Relaxed structures from a DFT study of these cases:
- dimethylbis(methylcyclopentadienyl)hafnium adsorbed on a full inhibitor layer of aniline (bound by aniline → C6H6N* + ½ H2; 1.9 per nm²) on bare Ru(0001)
- the reaction Hf(MeCp)2Me2 → C14H19Hf* + H* (by C-H scission; Hf(MeCp)2Me2 = dimethylbis(methylcyclopentadienyl)hafnium) at a full inhibitor layer of aniline (bound by aniline → C6H6N* + ½ H2; 1.9 per nm²) on bare Ru(0001)
- the reaction [C6H6N]* + Hf(MeCp)2Me2 → Me* + [C6H6N]Hf(MeCp)2Me* (Hf(MeCp)2Me2 = dimethylbis(methylcyclopentadienyl)hafnium) at a full inhibitor layer of aniline (bound by aniline → C6H6N* + ½ H2; 1.9 per nm²) on bare Ru(0001)
- the reaction Hf(MeCp)2Me2 → Hf(MeCp)Me2* + MeCp* (Hf(MeCp)2Me2 = dimethylbis(methylcyclopentadienyl)hafnium) at a full inhibitor layer of aniline (bound by aniline → C6H6N* + ½ H2; 1.9 per nm²) on bare Ru(0001)
- dimethylbis(methylcyclopentadienyl)hafnium adsorbed on a full inhibitor layer of aniline (bound by aniline → C6H6N* + ½ H2; 1.9 per nm²), less one molecule per cell, on bare Ru(0001)
- the reaction Hf(MeCp)2Me2 → Hf(MeCp)Me2* + MeCp* (Hf(MeCp)2Me2 = dimethylbis(methylcyclopentadienyl)hafnium) at a full inhibitor layer of aniline (bound by aniline → C6H6N* + ½ H2; 1.9 per nm²), less one molecule per cell, on bare Ru(0001)
- the reaction Hf(MeCp)2Me2 → C14H19Hf* + H* (by C-H scission; Hf(MeCp)2Me2 = dimethylbis(methylcyclopentadienyl)hafnium) at a full inhibitor layer of aniline (bound by aniline → C6H6N* + ½ H2; 1.9 per nm²), less one molecule per cell, on bare Ru(0001)
- the reaction [C6H6N]* + Hf(MeCp)2Me2 → Me* + [C6H6N]Hf(MeCp)2Me* (Hf(MeCp)2Me2 = dimethylbis(methylcyclopentadienyl)hafnium) at a full inhibitor layer of aniline (bound by aniline → C6H6N* + ½ H2; 1.9 per nm²), less one molecule per cell, on bare Ru(0001)

They can include metastable forms and reference structures, such as a clean host or a free molecule. Learned potentials proposed many of the starting structures, and made any amorphous part.

A slab (C26H32HfN2Ru100), relaxed in r2SCAN+rVV10 with the first 50 atoms held:
161
Lattice="13.485 0 0 -6.7425 11.6784 0 0 0 27.5" pbc="T T F"
Ru 0 1.557 6
Ru 2.697 1.557 6
Ru 5.394 1.557 6
Ru 8.091 1.557 6
Ru 10.788 1.557 6
Ru -1.349 3.893 6
Ru 1.348 3.893 6
Ru 4.045 3.893 6
Ru 6.742 3.893 6
Ru 9.439 3.893 6
Ru -2.697 6.229 6
Ru 0 6.229 6
Ru 2.697 6.229 6
Ru 5.394 6.229 6
Ru 8.091 6.229 6
Ru -4.046 8.564 6
Ru -1.349 8.564 6
Ru 1.348 8.564 6
Ru 4.045 8.564 6
Ru 6.742 8.564 6
Ru -5.394 10.9 6
Ru -2.697 10.9 6
Ru 0 10.9 6
Ru 2.697 10.9 6
Ru 5.394 10.9 6
Ru 1.348 0.779 8.126
Ru 4.045 0.779 8.126
Ru 6.742 0.779 8.126
Ru 9.439 0.779 8.126
Ru 12.136 0.779 8.126
Ru 0 3.114 8.126
Ru 2.697 3.114 8.126
Ru 5.394 3.114 8.126
Ru 8.091 3.114 8.126
Ru 10.788 3.114 8.126
Ru -1.349 5.45 8.126
Ru 1.348 5.45 8.126
Ru 4.045 5.45 8.126
Ru 6.742 5.45 8.126
Ru 9.439 5.45 8.126
Ru -2.697 7.786 8.126
Ru 0 7.786 8.126
Ru 2.697 7.786 8.126
Ru 5.394 7.786 8.126
Ru 8.091 7.786 8.126
Ru -4.046 10.121 8.126
Ru -1.349 10.121 8.126
Ru 1.348 10.121 8.126
Ru 4.045 10.121 8.126
Ru 6.742 10.121 8.126
Ru 2.691 1.56 10.239
Ru 8.084 1.552 10.247
Ru 10.81 1.56 10.235
Ru -1.347 3.899 10.228
Ru 1.345 3.906 10.222
Ru 9.448 3.912 10.224
Ru 5.39 6.234 10.229
Ru -1.351 8.557 10.239
Ru 4.043 8.562 10.248
Ru -5.387 10.905 10.243
Ru -2.692 10.897 10.229
Ru 5.39 1.55 10.261
Ru -0.038 1.576 10.279
Ru 4.056 3.893 10.267
Ru 6.733 3.885 10.255
Ru -2.696 6.225 10.268
Ru 0.001 6.211 10.261
Ru 2.7 6.238 10.256
Ru 8.085 6.235 10.265
Ru -4.041 8.564 10.261
Ru 1.352 8.57 10.25
Ru 6.743 8.557 10.258
Ru -0.003 10.9 10.256
Ru 2.696 10.898 10.265
Ru 5.389 10.915 10.256
Ru 1.344 0.775 12.25
Ru 4.037 0.809 12.315
Ru 6.752 0.793 12.333
Ru 9.437 0.766 12.274
Ru 2.668 3.143 12.284
Ru 5.396 3.11 12.302
Ru 8.12 3.123 12.267
Ru 4.032 5.447 12.336
Ru 6.775 5.405 12.329
Ru -1.334 5.471 12.333
Ru 1.329 5.489 12.288
Ru 9.48 5.466 12.281
Ru -2.659 7.74 12.294
Ru 0.039 7.748 12.282
Ru 2.647 7.811 12.305
Ru 5.396 7.808 12.331
Ru -4.043 10.123 12.335
Ru 1.371 10.083 12.287
Ru 4.033 10.15 12.344
Ru 6.767 10.115 12.255
Ru 12.166 0.748 12.407
Ru 0.08 3.114 12.415
Ru 10.717 3.095 12.399
Ru 8.122 7.776 12.358
Ru -1.304 10.066 12.355
C 9.552 2.432 14.077
H 9.371 1.317 14.187
H 8.512 2.887 14.209
H 4.617 9.876 14.154
C 1.133 2.843 14.294
H 2.206 3.208 14.264
C 5.487 0.029 14.438
C 5.554 4.747 14.402
C 4.344 6.893 14.446
C 6.839 6.883 14.44
C -2.389 9.483 14.436
H 6.742 11.331 14.43
C 12.49 0.105 14.542
C 4.186 0.669 14.45
N 6.598 0.822 14.469
C 6.812 5.439 14.473
C 4.307 5.463 14.481
C 5.587 7.616 14.461
N 7.99 7.61 14.495
C -3.684 10.105 14.484
C -1.186 10.257 14.498
C 4.566 10.951 14.484
C -3.734 11.525 14.455
H 1.192 1.811 14.641
Hf -1.397 3.25 14.59
H 5.558 3.687 14.673
H -1.424 6.446 14.68
H 8.774 7.005 14.738
H 3.443 7.429 14.746
H -2.332 8.432 14.72
H 2.083 0.301 14.785
H 7.402 0.265 14.751
H 4.139 1.661 14.888
H 7.678 4.916 14.867
H 3.448 4.971 14.918
H -4.523 9.536 14.87
H -0.277 9.805 14.88
H 5.639 8.573 14.967
H 1.934 10.25 15.005
H 9.906 2.617 15.116
H 1.268 5.869 15.14
H 0.835 3.425 15.192
H 9.784 5.201 15.395
C -1.518 5.649 15.409
C 12.272 1.054 15.646
C 3.709 11.29 15.578
C -2.72 5.01 15.804
C 2.451 10.57 15.921
C -0.453 5.124 16.18
C 0.947 5.639 16.165
C 11.044 0.648 16.273
H -0.371 1.373 16.262
H 2.666 9.657 16.486
H 1.776 11.177 16.528
H 1.65 4.933 16.613
H 1.011 6.571 16.734
C 11.089 4.058 16.795
C -0.998 4.115 17.014
H 10.621 1.11 17.157
H 10.392 3.411 17.307
H -0.441 3.515 17.721

A slab (C26H32HfN2Ru100), relaxed in r2SCAN+rVV10 with the first 50 atoms held:
161
Lattice="13.485 0 0 -6.7425 11.6784 0 0 0 27.5" pbc="T T F"
Ru 0 1.557 6
Ru 2.697 1.557 6
Ru 5.394 1.557 6
Ru 8.091 1.557 6
Ru 10.788 1.557 6
Ru -1.349 3.893 6
Ru 1.348 3.893 6
Ru 4.045 3.893 6
Ru 6.742 3.893 6
Ru 9.439 3.893 6
Ru -2.697 6.229 6
Ru 0 6.229 6
Ru 2.697 6.229 6
Ru 5.394 6.229 6
Ru 8.091 6.229 6
Ru -4.046 8.564 6
Ru -1.349 8.564 6
Ru 1.348 8.564 6
Ru 4.045 8.564 6
Ru 6.742 8.564 6
Ru -5.394 10.9 6
Ru -2.697 10.9 6
Ru 0 10.9 6
Ru 2.697 10.9 6
Ru 5.394 10.9 6
Ru 1.348 0.779 8.126
Ru 4.045 0.779 8.126
Ru 6.742 0.779 8.126
Ru 9.439 0.779 8.126
Ru 12.136 0.779 8.126
Ru 0 3.114 8.126
Ru 2.697 3.114 8.126
Ru 5.394 3.114 8.126
Ru 8.091 3.114 8.126
Ru 10.788 3.114 8.126
Ru -1.349 5.45 8.126
Ru 1.348 5.45 8.126
Ru 4.045 5.45 8.126
Ru 6.742 5.45 8.126
Ru 9.439 5.45 8.126
Ru -2.697 7.786 8.126
Ru 0 7.786 8.126
Ru 2.697 7.786 8.126
Ru 5.394 7.786 8.126
Ru 8.091 7.786 8.126
Ru -4.046 10.121 8.126
Ru -1.349 10.121 8.126
Ru 1.348 10.121 8.126
Ru 4.045 10.121 8.126
Ru 6.742 10.121 8.126
Ru 2.695 1.553 10.231
Ru -1.348 3.894 10.234
Ru 1.349 3.905 10.225
Ru 9.447 3.899 10.197
Ru 5.392 6.228 10.226
Ru 4.042 8.548 10.226
Ru -1.353 8.561 10.241
Ru 1.35 8.574 10.244
Ru -2.696 10.892 10.242
Ru 0.004 10.901 10.245
Ru 5.405 10.91 10.246
Ru 5.392 1.545 10.252
Ru -0.028 1.57 10.261
Ru 8.097 1.554 10.266
Ru 10.806 1.564 10.278
Ru 4.061 3.894 10.268
Ru 6.74 3.89 10.253
Ru -2.693 6.235 10.274
Ru 0.006 6.212 10.251
Ru 2.702 6.238 10.257
Ru 8.086 6.242 10.271
Ru -4.042 8.572 10.262
Ru 6.746 8.568 10.253
Ru -5.39 10.9 10.254
Ru 2.693 10.903 10.253
Ru 1.317 0.776 12.264
Ru 4.022 0.796 12.292
Ru 6.735 0.827 12.322
Ru 9.43 0.755 12.345
Ru 2.701 3.137 12.254
Ru 5.393 3.096 12.3
Ru 8.13 3.117 12.274
Ru 6.752 5.428 12.312
Ru -1.315 5.488 12.327
Ru 1.335 5.471 12.283
Ru 9.463 5.45 12.298
Ru -2.66 7.774 12.288
Ru 0.04 7.75 12.275
Ru 2.647 7.814 12.299
Ru 5.383 7.823 12.313
Ru 1.357 10.074 12.275
Ru 4.057 10.121 12.285
Ru 6.775 10.122 12.277
Ru 12.138 0.774 12.417
Ru 0.096 3.087 12.411
Ru 10.764 3.153 12.388
Ru 4.021 5.439 12.356
Ru 8.098 7.796 12.364
Ru -4.047 10.136 12.407
Ru -1.298 10.063 12.392
C 9.55 3.801 14.014
H 8.518 3.286 14.134
H 4.174 10.192 14.136
C 4.136 11.35 14.105
H 1.269 1.321 14.212
C 0.981 2.401 14.248
H 9.357 4.925 14.16
C 5.4 0.148 14.411
C 4.012 0.553 14.432
N 6.374 1.118 14.407
C 5.337 4.851 14.448
C 6.7 6.949 14.439
C 4.208 7.034 14.41
C 5.474 7.718 14.445
H 1.896 2.953 14.535
C 6.622 5.502 14.461
C 4.126 5.604 14.509
N 7.881 7.627 14.503
C -2.04 9.432 14.485
C -3.431 9.824 14.541
C -1.01 10.418 14.507
C -3.749 11.197 14.523
Hf -1.337 3.31 14.589
H -1.481 6.435 14.63
C 9.681 0.263 14.689
C 12.02 0.363 14.693
H 5.312 3.798 14.734
H 8.632 6.975 14.736
H 3.318 7.607 14.678
H 1.996 11.409 14.709
H 7.232 0.76 14.815
H -1.783 8.432 14.819
H 6.236 11.551 14.831
H 3.813 1.516 14.893
H 7.45 4.967 14.913
H 3.232 5.151 14.92
H 5.539 8.709 14.881
H -4.168 9.129 14.925
H -0.015 10.152 14.854
H -4.716 11.469 14.925
H 9.863 3.575 15.058
H 0.963 5.482 15.103
H 0.449 2.337 15.244
C -1.234 5.679 15.368
C 0.068 5.181 15.633
C 10.069 1.168 15.697
C 11.482 1.269 15.704
H 8.268 2.236 16.218
C -2.124 5.063 16.278
H 10.303 5.263 16.366
H 12.029 1.531 16.606
C 9.14 1.778 16.693
C -0.012 4.259 16.7
H 2.025 3.566 16.766
C -1.376 4.172 17.078
H 9.636 2.532 17.305
H 8.757 1.003 17.365
C 1.129 3.581 17.388
H 0.893 2.551 17.666
H -1.762 3.561 17.882
H 1.383 4.113 18.31

A slab (C26H32HfN2Ru100), relaxed in r2SCAN+rVV10 with the first 50 atoms held:
161
Lattice="13.485 0 0 -6.7425 11.6784 0 0 0 27.5" pbc="T T F"
Ru 0 1.557 6
Ru 2.697 1.557 6
Ru 5.394 1.557 6
Ru 8.091 1.557 6
Ru 10.788 1.557 6
Ru -1.349 3.893 6
Ru 1.348 3.893 6
Ru 4.045 3.893 6
Ru 6.742 3.893 6
Ru 9.439 3.893 6
Ru -2.697 6.229 6
Ru 0 6.229 6
Ru 2.697 6.229 6
Ru 5.394 6.229 6
Ru 8.091 6.229 6
Ru -4.046 8.564 6
Ru -1.349 8.564 6
Ru 1.348 8.564 6
Ru 4.045 8.564 6
Ru 6.742 8.564 6
Ru -5.394 10.9 6
Ru -2.697 10.9 6
Ru 0 10.9 6
Ru 2.697 10.9 6
Ru 5.394 10.9 6
Ru 1.348 0.779 8.126
Ru 4.045 0.779 8.126
Ru 6.742 0.779 8.126
Ru 9.439 0.779 8.126
Ru 12.136 0.779 8.126
Ru 0 3.114 8.126
Ru 2.697 3.114 8.126
Ru 5.394 3.114 8.126
Ru 8.091 3.114 8.126
Ru 10.788 3.114 8.126
Ru -1.349 5.45 8.126
Ru 1.348 5.45 8.126
Ru 4.045 5.45 8.126
Ru 6.742 5.45 8.126
Ru 9.439 5.45 8.126
Ru -2.697 7.786 8.126
Ru 0 7.786 8.126
Ru 2.697 7.786 8.126
Ru 5.394 7.786 8.126
Ru 8.091 7.786 8.126
Ru -4.046 10.121 8.126
Ru -1.349 10.121 8.126
Ru 1.348 10.121 8.126
Ru 4.045 10.121 8.126
Ru 6.742 10.121 8.126
Ru 8.085 1.544 10.241
Ru 2.688 1.558 10.236
Ru -1.347 3.894 10.234
Ru 1.344 3.914 10.227
Ru 6.729 3.883 10.237
Ru -2.718 6.222 10.232
Ru 0.021 6.219 10.228
Ru 5.386 6.225 10.226
Ru -1.349 8.553 10.236
Ru -5.386 10.898 10.248
Ru -2.696 10.895 10.224
Ru 5.393 1.549 10.254
Ru -0.03 1.559 10.264
Ru 10.816 1.569 10.268
Ru 4.055 3.888 10.258
Ru 9.465 3.909 10.251
Ru 2.701 6.233 10.252
Ru 8.081 6.228 10.263
Ru 6.744 8.548 10.256
Ru -4.05 8.565 10.258
Ru 1.352 8.576 10.253
Ru 4.044 8.571 10.253
Ru -0.003 10.899 10.262
Ru 2.697 10.895 10.256
Ru 5.386 10.908 10.264
Ru 1.353 0.771 12.259
Ru 4.03 0.815 12.313
Ru 6.748 0.777 12.333
Ru 9.443 0.786 12.283
Ru 2.669 3.145 12.279
Ru 5.403 3.113 12.293
Ru 8.13 3.101 12.256
Ru 4.034 5.435 12.347
Ru 6.78 5.378 12.338
Ru -1.338 5.54 12.306
Ru 1.317 5.496 12.295
Ru 9.504 5.466 12.297
Ru -2.67 7.743 12.288
Ru 0.04 7.762 12.286
Ru 2.647 7.796 12.293
Ru 5.403 7.765 12.311
Ru 8.112 7.769 12.349
Ru -4.05 10.117 12.318
Ru -1.319 10.078 12.326
Ru 1.371 10.084 12.288
Ru 6.738 10.113 12.297
Ru 12.171 0.761 12.399
Ru 0.099 3.088 12.371
Ru 4.032 10.137 12.363
Ru 10.722 3.103 12.456
C 9.352 2.373 14.003
H 9.287 1.267 14.231
H 8.289 2.748 14.185
H 2.278 3.136 14.215
H 6.457 10.041 14.22
C 5.543 10.712 14.172
C 1.144 3.181 14.308
C 2.941 0.007 14.412
C 5.434 0.001 14.429
C 4.181 0.731 14.445
Hf -1.157 4.201 14.41
C 5.709 4.596 14.389
C 6.879 6.792 14.426
C 5.59 7.457 14.426
C -2.603 9.547 14.419
N 6.592 0.721 14.465
C 4.42 5.247 14.486
C 6.927 5.354 14.476
C 4.383 6.668 14.459
N 7.99 7.584 14.479
C -1.339 10.228 14.472
C -3.847 10.255 14.469
C 4.255 10.224 14.649
H 7.363 0.108 14.728
C 12.428 0.377 14.702
H 2.041 0.544 14.704
H 5.771 3.535 14.653
H 8.806 7.013 14.701
H -2.625 8.489 14.682
H 3.952 9.195 14.738
H -0.087 0.825 14.85
H 7.836 4.876 14.829
H 3.467 7.155 14.79
H 4.207 1.728 14.871
H 9.888 2.754 14.877
H 1.099 4.113 14.916
H 3.593 4.703 14.927
H -4.718 9.741 14.859
H -0.472 9.711 14.871
H 0.962 2.357 15.014
H 5.594 8.397 14.956
C 3.721 11.209 15.538
C 11.328 0.601 15.585
H -1.356 7.125 15.669
H 9.841 5.695 15.828
H 1.776 10.359 15.799
H 1.359 6.338 15.866
C -2.66 5.368 16.126
C -1.464 6.121 16.051
H 11.203 1.48 16.2
C 2.477 11.006 16.336
H 8.718 0.27 16.569
C -0.406 5.338 16.575
C -2.346 4.108 16.68
C 1.004 5.803 16.753
H 10.429 3.327 16.91
C -0.953 4.082 16.948
H 1.683 4.972 16.953
H 2.697 10.509 17.286
H -0.404 3.261 17.389
H 1.075 6.492 17.6

A slab (C26H32HfN2Ru100), relaxed in r2SCAN+rVV10 with the first 50 atoms held:
161
Lattice="13.485 0 0 -6.7425 11.6784 0 0 0 27.5" pbc="T T F"
Ru 0 1.557 6
Ru 2.697 1.557 6
Ru 5.394 1.557 6
Ru 8.091 1.557 6
Ru 10.788 1.557 6
Ru -1.349 3.893 6
Ru 1.348 3.893 6
Ru 4.045 3.893 6
Ru 6.742 3.893 6
Ru 9.439 3.893 6
Ru -2.697 6.229 6
Ru 0 6.229 6
Ru 2.697 6.229 6
Ru 5.394 6.229 6
Ru 8.091 6.229 6
Ru -4.046 8.564 6
Ru -1.349 8.564 6
Ru 1.348 8.564 6
Ru 4.045 8.564 6
Ru 6.742 8.564 6
Ru -5.394 10.9 6
Ru -2.697 10.9 6
Ru 0 10.9 6
Ru 2.697 10.9 6
Ru 5.394 10.9 6
Ru 1.348 0.779 8.126
Ru 4.045 0.779 8.126
Ru 6.742 0.779 8.126
Ru 9.439 0.779 8.126
Ru 12.136 0.779 8.126
Ru 0 3.114 8.126
Ru 2.697 3.114 8.126
Ru 5.394 3.114 8.126
Ru 8.091 3.114 8.126
Ru 10.788 3.114 8.126
Ru -1.349 5.45 8.126
Ru 1.348 5.45 8.126
Ru 4.045 5.45 8.126
Ru 6.742 5.45 8.126
Ru 9.439 5.45 8.126
Ru -2.697 7.786 8.126
Ru 0 7.786 8.126
Ru 2.697 7.786 8.126
Ru 5.394 7.786 8.126
Ru 8.091 7.786 8.126
Ru -4.046 10.121 8.126
Ru -1.349 10.121 8.126
Ru 1.348 10.121 8.126
Ru 4.045 10.121 8.126
Ru 6.742 10.121 8.126
Ru 8.086 1.547 10.241
Ru 10.815 1.55 10.246
Ru 2.691 1.555 10.234
Ru -1.344 3.904 10.24
Ru 1.341 3.91 10.227
Ru 9.448 3.914 10.22
Ru 0 6.215 10.249
Ru 5.392 6.228 10.23
Ru -1.352 8.553 10.24
Ru 1.359 8.572 10.233
Ru -5.391 10.904 10.244
Ru -2.695 10.896 10.227
Ru 5.393 10.907 10.248
Ru 5.389 1.549 10.26
Ru -0.035 1.572 10.286
Ru 4.056 3.891 10.264
Ru 6.732 3.883 10.255
Ru -2.685 6.226 10.273
Ru 2.706 6.238 10.255
Ru 8.083 6.234 10.268
Ru -4.044 8.567 10.26
Ru 4.046 8.56 10.252
Ru 6.743 8.557 10.253
Ru -0.003 10.9 10.252
Ru 2.696 10.894 10.255
Ru 1.344 0.767 12.251
Ru 4.037 0.807 12.311
Ru 6.749 0.792 12.327
Ru 9.434 0.755 12.269
Ru 2.675 3.137 12.274
Ru 5.395 3.106 12.301
Ru 8.114 3.118 12.258
Ru 4.03 5.442 12.333
Ru 6.778 5.401 12.335
Ru 1.339 5.468 12.283
Ru 9.463 5.451 12.273
Ru -2.691 7.784 12.301
Ru 0.078 7.788 12.284
Ru 2.66 7.807 12.295
Ru 5.398 7.804 12.329
Ru -4.047 10.124 12.349
Ru 1.366 10.069 12.276
Ru 4.032 10.146 12.335
Ru 6.77 10.108 12.256
Ru 12.165 0.736 12.427
Ru 0.091 3.087 12.393
Ru 10.699 3.055 12.355
Ru 8.118 7.778 12.358
Ru -1.301 10.079 12.356
Ru -1.356 5.449 12.521
H -1.255 7.059 13.286
H 9.342 1.219 14.142
C 9.572 2.336 14.055
H 8.565 2.829 14.236
H 4.588 9.893 14.172
C 1.083 2.752 14.304
H 2.128 3.167 14.322
C 5.481 0.039 14.434
C 4.171 0.661 14.445
C 5.539 4.748 14.403
C 4.346 6.904 14.448
C 6.841 6.874 14.441
H 6.732 11.368 14.439
N 6.584 0.842 14.46
C 6.801 5.429 14.479
H 1.3 5.474 14.55
C 4.298 5.473 14.48
C 5.594 7.616 14.46
N 7.999 7.589 14.491
C -2.359 9.475 14.475
C -3.661 10.077 14.505
C -1.173 10.271 14.504
C -3.737 11.495 14.462
H 1.177 1.702 14.583
Hf -1.434 3.064 14.57
C -1.605 5.379 14.6
C 4.564 10.935 14.581
C 12.48 0.089 14.661
H 7.392 0.293 14.746
H 5.534 3.689 14.677
H 9.702 4.921 14.747
H 8.777 6.981 14.75
H 2.079 0.253 14.805
H 3.451 7.447 14.751
H -2.279 8.43 14.771
H 4.11 1.649 14.891
H 7.654 4.902 14.894
H 3.44 4.985 14.924
H -4.496 9.499 14.887
H -0.248 9.834 14.866
H 5.655 8.58 14.953
H 1.945 10.197 15.038
H 9.962 2.447 15.099
H 0.726 3.254 15.235
C -2.811 4.936 15.228
C 0.821 5.701 15.519
C -0.58 5.204 15.588
H 0.843 6.792 15.601
C 3.693 11.259 15.655
C 12.279 0.969 15.808
C 2.416 10.554 15.963
H 1.443 5.28 16.313
C 11.035 0.598 16.391
H -0.38 1.361 16.398
C -2.524 4.381 16.499
H 1.712 11.19 16.506
H 2.596 9.669 16.585
C -1.139 4.539 16.715
H 10.253 3.944 17.191
H 10.612 1.046 17.284
H -0.599 4.253 17.608

A slab (C26H32HfN2Ru100), relaxed in r2SCAN+rVV10 with the first 50 atoms held:
161
Lattice="13.485 0 0 -6.7425 11.6784 0 0 0 27.5" pbc="T T F"
Ru 0 1.557 6
Ru 2.697 1.557 6
Ru 5.394 1.557 6
Ru 8.091 1.557 6
Ru 10.788 1.557 6
Ru -1.349 3.893 6
Ru 1.348 3.893 6
Ru 4.045 3.893 6
Ru 6.742 3.893 6
Ru 9.439 3.893 6
Ru -2.697 6.229 6
Ru 0 6.229 6
Ru 2.697 6.229 6
Ru 5.394 6.229 6
Ru 8.091 6.229 6
Ru -4.046 8.564 6
Ru -1.349 8.564 6
Ru 1.348 8.564 6
Ru 4.045 8.564 6
Ru 6.742 8.564 6
Ru -5.394 10.9 6
Ru -2.697 10.9 6
Ru 0 10.9 6
Ru 2.697 10.9 6
Ru 5.394 10.9 6
Ru 1.348 0.779 8.126
Ru 4.045 0.779 8.126
Ru 6.742 0.779 8.126
Ru 9.439 0.779 8.126
Ru 12.136 0.779 8.126
Ru 0 3.114 8.126
Ru 2.697 3.114 8.126
Ru 5.394 3.114 8.126
Ru 8.091 3.114 8.126
Ru 10.788 3.114 8.126
Ru -1.349 5.45 8.126
Ru 1.348 5.45 8.126
Ru 4.045 5.45 8.126
Ru 6.742 5.45 8.126
Ru 9.439 5.45 8.126
Ru -2.697 7.786 8.126
Ru 0 7.786 8.126
Ru 2.697 7.786 8.126
Ru 5.394 7.786 8.126
Ru 8.091 7.786 8.126
Ru -4.046 10.121 8.126
Ru -1.349 10.121 8.126
Ru 1.348 10.121 8.126
Ru 4.045 10.121 8.126
Ru 6.742 10.121 8.126
Ru 10.798 1.558 10.249
Ru -1.335 3.896 10.238
Ru 1.356 3.893 10.245
Ru 4.05 3.883 10.238
Ru 6.734 3.888 10.249
Ru 9.446 3.898 10.248
Ru 2.702 6.228 10.248
Ru 5.388 6.23 10.232
Ru -1.346 8.554 10.247
Ru 1.35 8.564 10.247
Ru 4.041 8.565 10.239
Ru 6.747 8.561 10.241
Ru -2.7 10.908 10.231
Ru 2.702 10.904 10.234
Ru 5.399 10.903 10.245
Ru 5.402 1.546 10.288
Ru 8.086 1.549 10.272
Ru -0.002 1.567 10.261
Ru 2.698 1.557 10.25
Ru -2.692 6.224 10.26
Ru 0.008 6.224 10.259
Ru 8.084 6.227 10.26
Ru -4.046 8.56 10.259
Ru -5.39 10.903 10.251
Ru 0.008 10.907 10.254
Ru 12.181 0.747 12.3
Ru 1.318 0.822 12.306
Ru 9.475 0.799 12.321
Ru 0.019 3.122 12.304
Ru 2.664 3.136 12.286
Ru 5.381 3.118 12.294
Ru 8.124 3.104 12.309
Ru 10.787 3.109 12.327
Ru 1.33 5.437 12.298
Ru 6.747 5.428 12.313
Ru -1.338 5.457 12.303
Ru 9.478 5.456 12.287
Ru -2.678 7.728 12.299
Ru 0.031 7.755 12.293
Ru 2.67 7.817 12.308
Ru 5.367 7.85 12.335
Ru -4.053 10.109 12.339
Ru -1.324 10.081 12.295
Ru 1.401 10.087 12.274
Ru 4.039 10.174 12.28
Ru 6.723 10.162 12.281
Ru 4.04 0.807 12.369
Ru 6.776 0.764 12.38
Ru 4.041 5.422 12.379
Ru 8.103 7.77 12.353
C 9.486 2.344 14.005
H 9.462 1.318 14.435
H 8.565 2.861 14.365
C 6.719 7.027 14.436
C 4.253 7.392 14.405
C -2.97 9.521 14.393
C -1.604 9.999 14.437
C 2.952 0.16 14.453
C 4.296 0.66 14.517
H 10.353 2.868 14.467
C 5.129 5.096 14.488
C 6.495 5.593 14.455
C 4.014 5.971 14.506
N 7.965 7.583 14.479
C 5.582 7.922 14.462
C -4.065 10.424 14.49
H 0.573 11.06 14.482
C -1.347 11.406 14.507
N 6.71 0.167 14.749
H 2.147 0.839 14.734
H 8.648 6.857 14.702
H 3.437 8.062 14.676
H -3.143 8.484 14.678
H 4.962 4.083 14.835
H 5.754 8.929 14.829
H 4.474 1.662 14.882
H 7.266 4.996 14.934
H 3.065 5.63 14.904
H -0.859 9.334 14.856
H -5.014 10.062 14.865
H 2.807 10.751 15.066
H 6.515 2.882 15.22
H 1.152 8.585 15.166
C 2.551 10.794 16.122
C 6.633 2.76 16.288
C 1.203 8.574 16.26
H 1.857 7.74 16.537
H 8.803 3.195 16.576
H 0.212 8.345 16.657
H 10.346 0.955 16.811
C 1.75 9.849 16.809
Hf 7.274 0.466 16.864
C 9.703 0.116 17.037
H 4.618 2.104 16.982
C 7.859 2.872 16.99
C 5.651 2.323 17.2
H -2.14 11.379 17.331
H -1.155 9.918 17.38
C -1.191 10.966 17.691
C 1.66 10.28 18.155
C 2.414 11.464 18.303
C 7.628 2.546 18.352
C 6.271 2.173 18.466
H -1.241 10.972 18.785
H 1.109 9.776 18.935
H 9.304 0.325 19.224
H 9.626 2.573 19.152
H 5.781 1.849 19.372
C 8.596 2.742 19.47
H 8.534 3.773 19.827
H 8.379 2.091 20.318
